DFT results

## gaseous Ir(Me-amd)(C2H4)2⁺, doublet, cation of: (N,N'-dimethylacetamidinato)bis(ethylene)iridium
ωB97X-D3(BJ) results
largest C2H4-Ir-N angle: 163 degrees
N-Ir-N angle: 64 degrees

## Ti in P6_3/mmc, Si(i) migration
RPBE on r2SCAN geometries results
remark: not checked against measurements
solution energy at the highest saddle (against bulk Si): 1.14 eV

## HI* dissociation into H* and I* on O-precovered, Si-terminated tetragonal MoSi2(112) (14.5 O/nm²), 1.24 nm² cell
harmonic transition-state theory on RPBE//rev-vdW-DF2 results
remark: the surface itself rearranges; the layer has a lower arrangement that the search missed; may include a further rebuilding of the surface; the products may have a lower form, or attract
log10 of the backward rate constant in s⁻¹ (300 °C, per site at unit coverages): -0.8

## amorphous ternary oxide containing gallium and zinc in a mole ratio of 1 to 2, Ga atom (bonded to 4 O at 1.82 to 1.91 Å), defect-free, quenched sample 2
HSE06 on r2SCAN geometries results
remark: such values missed their lab check; a learned potential made the glass
quadrupole coupling C_Q of ⁷¹Ga: 23.6 MHz

## Ru3 on θ-TaN(0001) terminated by a full NH layer in place of the next N, lowest form found, unreacted with the surface
DFT (PBEsol) results
remark: the same calculation in r2SCAN+rVV10 missed its lab check; rests on an intact structure that is metastable against reacting with the surface; an idealized termination
binding energy per atom against isolated adatoms (positive if bound): 0.78 eV
energy to detach one atom as an isolated adatom: 1.99 eV
energy per atom relative to the bulk metal: 3.32 eV
binding energy per atom against free atoms (positive if bound): 4.44 eV

## the product complex of the gas-phase reaction Zr(N(CH3)2)4 + Si(OH)(NH2)3 → Zr(OSi(NH2)3)(N(CH3)2)3 + HN(CH3)2, singlet; second reactant: a molecular model of a silanol on nitride; surface modeled: silicon nitride
ωB97X-D3(BJ) results
H-N distance (bond that the reaction forms): 1.02 Å
H-N Mayer bond order (bond that the reaction forms): 0.94

## aqueous equilibrium [TaO(OH)4(H2O)]⁻ + C6H6O2 ⇌ [TaO(C6H4O2)(OH)2(H2O)]⁻ + 2 H2O, ligand, in any protonation state: catecholate
PBE0-D3(BJ)/SMD//B3LYP-D4 with no outer waters results
remark: not checked against measurements, and ωB97M-V/SMD's mean absolute error on binding constants is 8.1 log units
log10 of the equilibrium constant at 25 °C: 9.8

## vapor-phase ligand metathesis of Pt(CH3)2(CO)2 with Zn(C2H5)2 giving Pt(C2H5)(CH3)(CO)2 and Zn(C2H5)(CH3)
CCSD(T)//ωB97X-D3(BJ) results
remark: not checked against measurements
reaction enthalpy at 298 K: -11.9 kJ/mol

## CH3CHCH* → CH3CCH* + H* on the Sc/Si-terminated ScSi(010) surface (lattice constants c < a < b)
optB88-vdW//rev-vdW-DF2 results
remark: the same calculation in rev-vdW-DF2 missed its lab check; the program warned about an electronic state
activation barrier from the adsorbed reactant: 1.21 eV

## InAs in F-43m, Bi on As's site at the intrinsic stacking fault on (111), charge 0
HSE06 on r2SCAN geometries (VASP) results
remark: not checked against measurements
segregation energy (on the site nearest the fault plane, negative if bound): -0.005 eV

## amorphous InGaZnO4, Zn atom (bonded to 5 O; to 4 O without the defect; 3.09 Å from the defect) at interstitial H (charge -1; as a hydroxyl; nearest metals Ga at 2.5 Å, Ga at 2.5 Å, Ga at 2.8 Å, Ga at 2.9 Å and In at 3.0 Å)
LAK on r2SCAN geometries results
remark: such values missed their lab check; a learned potential made the glass; metals trap two of the electrons, and in HSE06 such forms are almost never as stable as charge +1; includes a lasting rearrangement of the glass
quadrupole coupling C_Q of ⁶⁷Zn: 16.9 MHz

## third transition state in the aqueous cleavage of the Si-N bond of SiF3-NHSiH3 (a cluster model of silicon nitride) by F⁻ with NH4⁺, 3 further explicit waters, etchant at 1 mol/L, its parts already together, associative path; at this point: H transfer
B3LYP-D4/C-PCM results
Si-N distance (bond to the leaving group): 1.865 Å
magnitude of the imaginary frequency: 1088 cm-1

## clean RuAl(110) slab, surface Ru atom (bonded to 6 Al and 4 Ru, and to 3 C of the adsorbate; 0.2 Å above the adsorbate-free surface's top heavy atom) beside reacted MgCp2 (split into C5H5Mg (on Al and Ru) and C5H5 (on Ru)), coverage 1.00 per nm²
RPBE ΔSCF on r2SCAN+rVV10 geometries results
remark: its lab check passed, but had no case like this; its calibration, in a metal, may not carry over; other products may be lower
core-level Ru 3d5/2 binding energy (from the Fermi level, calibrated to one measured line): 279.32 eV

## 4-atom gold nucleus on the surface of monolayer WS2, lowest form found, unreacted with the surface
r2SCAN+rVV10 results
remark: this method missed its lab check
binding energy per atom against isolated adatoms (positive if bound): 1.33 eV
energy to detach one atom as an isolated adatom: 2.13 eV
energy per atom relative to the bulk metal: 1.53 eV
binding energy per atom against free atoms (positive if bound): 2.29 eV
energy to split into adsorbed clusters of 2 and 2 atoms: 1.26 eV

## an isolated pair of neutral C and Nb atoms, lowest electronic state found, head-on collision, by centre-of-mass energy
scalar-relativistic LDA results
remark: not checked against measurements
distance of closest approach (at 1000 eV): 0.398 Å
distance of closest approach (at 3000 eV): 0.2537 Å

## bare TiN(100), reaction Hf(NMe2)4 → C8H23HfN4* + H* (by C-H scission, on the surface's metal atoms; Hf(NMe2)4 = tetrakis(dimethylamido)hafnium) at a full inhibitor layer of bis(dimethylamino)dimethylsilane (bound by SiMe2(NMe2)2 → SiC4H12N* + C2H6N*; 1.1 per nm²), less one molecule per cell,, 1.78 nm² cell
rev-vdW-DF2//r2SCAN+rVV10 results
remark: not checked against measurements
transition-state energy (relative to the separated reactants): -0.11 eV
activation barrier (from the adsorbed state): 2.44 eV
shift of the transition-state energy by the inhibitor (inhibited less uninhibited surface, each at its best site): 1.39 eV

## gaseous WSCl2, name: dichlorosulfidotungsten
r2SCAN-D4//ωB97X-D3(BJ) results
remark: the singlet is spin-contaminated, so the true gap may differ much; a ground state's spin is unsure
electronic energy of the singlet relative to the triplet: 0.04 eV

## (Ca, Zr)-codoped w-AlN with Ca on 8.33% and Zr on 8.33% of cation sites, (0001) film at +3% biaxial strain, one quasi-random Al40Ca4Zr4N48 cell, single domain
DFT (PBEsol) results
remark: the same calculation in r2SCAN+rVV10 missed its lab check
piezoelectric constant d33,f of a clamped film (along its normal): 14.12 pm/V

## gas-phase reaction MoF6 + NH3 → MoF5(NH2) + HF
transition-state theory on CCSD(T)//PBE0-D3(BJ) results
remark: not checked against measurements; the barrier from the reactants' complex may be much higher
log10 of the rate per molecule in s⁻¹ under 100 Pa of the co-reactant (200 °C): -4.8
log10 of the rate per molecule in s⁻¹ under 100 Pa of the co-reactant (300 °C): -3.4
log10 of the rate per molecule in s⁻¹ under 100 Pa of the co-reactant (400 °C): -2.5

## gas-phase reaction GaCl2(OSiMe3) → GaCl2 + OSiMe3
a collision-limit estimate on PBE0-D3(BJ) results
remark: not checked against measurements
log10 of an upper bound on the high-pressure rate constant in s⁻¹ (200 °C): -25.9
log10 of an upper bound on the high-pressure rate constant in s⁻¹ (300 °C): -17.9
log10 of an upper bound on the high-pressure rate constant in s⁻¹ (400 °C): -12.3

## anatase-structured TiO2, (112) film at 0% biaxial strain, space group I41/amd, the ideal anatase cell's axes a ≤ b
DFT (PBEsol) results
remark: the same calculation in PBEsol on the r2SCAN+rVV10 structure missed its lab check
optical permittivity along a: 6.86
optical permittivity along b: 6.86
optical permittivity along c: 6.28

## amorphous In-Ga-Zn oxide (In:Ga:Zn = 3:1:2), metal with a share of the trapped electrons at an O vacancy (charge 0)
LAK on r2SCAN geometries results
remark: such values missed their lab check, which had only other elements; a learned potential made the glass; some sites may ionize in a larger cell; some sites include a lasting rearrangement of the glass
size of the quadrupole coupling C_Q of ¹¹⁵In (mean over 21 sites where that is In): 246 MHz
size of the quadrupole coupling C_Q of ¹¹⁵In (lowest of 21 sites where that is In): 100 MHz
size of the quadrupole coupling C_Q of ¹¹⁵In (highest of 21 sites where that is In): 571 MHz
scatter (1σ) of the size of the quadrupole coupling C_Q of ¹¹⁵In (over 21 sites where that is In): 118 MHz
size of the quadrupole coupling C_Q of ¹¹⁵In (mean over the 5 sites where it's bonded to 3 O): 339 MHz
size of the quadrupole coupling C_Q of ¹¹⁵In (mean over the 9 sites where it's bonded to 4 O): 265 MHz

## Br substituting for one Al atom at a depth of 4.1 Å in Al/Co-terminated CoAl(110)
RPBE on rescaled rev-vdW-DF2 geometries results
remark: the same calculation in rev-vdW-DF2 missed its lab check on pure metals
substitution energy (Br taken from gaseous HBr minus ½ H2, Al returned to solid Al): 5.93 eV

## coherent epitaxial V film on Cu(110)
rev-vdW-DF2 results
remark: the same calculation in r2SCAN+rVV10 missed its lab check on wetting; the program warned about an electronic state
binding energy per atom of the first monolayer against free atoms (positive if bound): 4.41 eV

## the gas-phase reaction ScCl3(PH3) → ScCl3 + PH3
a collision-limit estimate on r2SCAN-D4//PBE0-D3(BJ) results
remark: not checked against measurements
log10 of an upper bound on the high-pressure rate constant in s⁻¹ (200 °C): 7.2
log10 of an upper bound on the high-pressure rate constant in s⁻¹ (300 °C): 8.9
log10 of an upper bound on the high-pressure rate constant in s⁻¹ (400 °C): 10.1

## sinoite (Si2ON2), substitutional vanadium impurity at the Si site
r2SCAN meta-GGA results
local moment on the V atom (charge -2, in its PAW sphere): 2.26 μB

## SiClF3* → SiF3* + Cl* on the Si-terminated NbSi2(10-12) surface
rev-vdW-DF2 results
Si-Cl distance in the transition state (breaking bond): 2.17 Å
magnitude of the transition state's imaginary frequency (rigid slab): 71 cm-1
net Bader charge on the adsorbate in the transition state: -0.28 e
zero-point correction to the forward barrier: -0.03 eV

## the reaction CH2C(C)C(C)CH2O* + O* → CH2C(C)C(C)CHO* + OH* on Ru(0001)
r2SCAN+rVV10//rev-vdW-DF2 results
remark: the same calculation in rev-vdW-DF2 missed its lab check
activation barrier from the separately adsorbed reactants: 2.01 eV

## gaseous GeCl3(NHtBu)⁻, doublet, anion of: (tert-butylamino)trichlorogermane
ωB97X-D3(BJ) results
zero-point energy: 3.853 eV

## reaction PHF⁺(g) → PH(g) + F⁺(g)
ωB97M-V//ωB97X-D3(BJ) results
remark: not checked against measurements
dissociation energy at 0 K: 12.97 eV

## interstitial H in amorphous In-Ga-Zn oxide (In:Ga:Zn = 5:1:3), 168-atom sample no. 4
r2SCAN meta-GGA results
remark: a learned potential made the glass; not checked against measurements; the RPA puts such levels lower in energy
transition level below conduction band (+1/-1, between each charge's most stable site, counting only the hydride at -1): -1.32 eV

## GaN(0001), with OH on three in four of the top Ga atoms and H2O on the rest, reaction OH* + aniline → NHPh* + H2O, 1.05 nm² cell
HSE06-D3(BJ)//r2SCAN+rVV10 results
remark: not checked against measurements; other bonds change too; the polar slab has an unscreened field; the slab has a lower form
reaction energy (from the separated reactants to the adsorbed products): -0.39 eV
reaction energy (from the separated reactants to the separated products): 0.34 eV
desorption energy of the gaseous product: 0.73 eV